First-principles data

Ni at the Σ13 (510)[001] STGB in fcc Cu, Cu substitutional site, 3.1 Å off the boundary plane, 1 solute/0.98 nm² | DFT (r2SCAN) (remark: this method missed its lab check) | impurity segregation energy with respect to the substitutional position in bulk Cu (negative = attractive): 0.01 eV
Si at the coincidence interface of Cu(111) with Ta-terminated rock-salt TaN(111), one solute atom per 0.72 nm², matched at 13:9 surface cells, rotated by 13.9°, TaN strained by -2.3% and -2.3% | DFT (r2SCAN) (remark: not checked against measurements; an idealized interface, with no sites tried inside the TaN; the partner has distorted) | segregation energy at the most stable site, relative to a substitutional site in bulk Cu (negative = favorable segregation): -0.58 eV